[PET-MAD-S 1.6 (machine-learned potential)] SnGeSi4N8 in Pm: elastic Debye temperature = 629.8 K
[PBE] InS in Pnnm: elastic Debye temperature = 196.5 K
[MACE-MPA-0 (machine-learned potential)] monoclinic As1 Ga1 In1 N1 in Pm: elastic Debye temperature = 271.0 K
[GFN1-xTB (tight binding)] orthorhombic Al4 As1 P3 in Amm2: elastic Debye temperature = 436.4 K
[PBEsol] face-centered cubic Pt: elastic Debye temperature = 240.0 K; vs experiment: Debye temperature 240 K (fcc)
[PBEsol] tetragonal S1 Se1 Zn2 in P-4m2: elastic Debye temperature = 307.0 K
[GFN1-xTB (tight binding)] monoclinic S4 W1 Zr1 in Pc: elastic Debye temperature = 286.0 K
[GFN1-xTB (tight binding)] monoclinic C4 Pb1 Si3 in Cm: elastic Debye temperature = 617.7 K
[PET-OMat-S (machine-learned potential)] rhombohedral Fe1 Ru1 in R-3m (remark: not the ground state): elastic Debye temperature = 434.5 K
[PBE] CoAuSn2 in P-3m1: elastic Debye temperature = 246.6 K
[SevenNet-l3i5 (machine-learned potential)] Ga5AlN5P in Cm: elastic Debye temperature = 505.1 K
[r2SCAN+D3(BJ)-ATM] orthorhombic Hf3 N4 Zr1 in Cmmm, with the lattice vectors of Hf3TiN4: elastic Debye temperature = 567.2 K
[MACE-MPA-0 (machine-learned potential)] CGeSi10 in Cm: elastic Debye temperature = 500.9 K
[PET-OMAD-S (machine-learned potential)] monoclinic Ge1 N8 Si3 Sn2 in Pm: elastic Debye temperature = 537.3 K
[SevenNet-0 (machine-learned potential)] monoclinic As4 B1 Ga1 In2 in Pm: elastic Debye temperature = 221.0 K
[PBE] SiGe9 in Imm2: elastic Debye temperature = 358.0 K